eulytite (Bi₄Si₃O₁₂), Re incorporated on the Bi sublattice, site fraction 1/8 / SCAN+rVV10 / energy of substitution 3.39 eV
tetragonal HfPt₆Cu [P4/mmm], Ni incorporated on the Cu sublattice, site fraction 1/4 / DFT-PBEsol / energy of substitution 0.33 eV